First-principles data

Task: estimate the r2SCAN+rVV10 result for a PrHg(110)/Sb(0001) stack.
Answer: ideal work of separation 1.16 J m-2, shortest nearest-neighbour distance across the interface 2.86 angstrom and V_CPD -0.87 eV

Q: What does r2SCAN+rVV10 give for a TiAl3(112)/rhombohedral CuAlO2(11-20) stack (remark: this method failed a lab check: work of separation)?
A: The ideal work of separation is 1.40 J m-2.

Task: estimate the r2SCAN with HSE06 band edges result for a HfSn electrode on Al2O3 (remark: a learned potential made the glass; doubtful).
Answer: p-SBH 4.416 eV

Q: What does r2SCAN+rVV10 give for a TeO2(101)/rhombohedral Ga2O3(0001) stack?
A: The ideal work of separation is 1.17 J m-2, the shortest nearest-neighbour distance across the interface is 1.89 angstrom and the interface dipole is -1.13 eV.

Q: What does r²SCAN give for F interstitial defect at the TiSi2 (C54)(010) / Si(001) interface (1.35×10¹⁴ per cm²) (remark: another sort of site lies lower; the contact is strongly strained; an idealized interface; this method failed its lab check)?
A: The E_seg (from bulk Si) is -1.57 eV, the segregation energy from bulk C54-TiSi2 is -2.14 eV and the ΔE(Si → C54-TiSi2) for the dopant, bulk to bulk is 0.57 eV.

Task: estimate the r2SCAN with HSE06 band edges result for a crystalline W3Ir electrode on HfSiO4, with 4.5 O/nm² at the interface (remark: a learned potential made the glass; doubtful).
Answer: p-SBH 3.696 eV

Task: estimate the r²SCAN result for RhSi on GaN(10-10).
Answer: interfacial energy γ 1.67 J m-2

Q: What does r2SCAN+rVV10 give for a Mg2SiO4(100)/CuBS2(103) stack?
A: The ideal work of separation is 0.74 J m-2, the shortest nearest-neighbour distance across the interface is 1.93 angstrom and the interface dipole is -1.72 eV.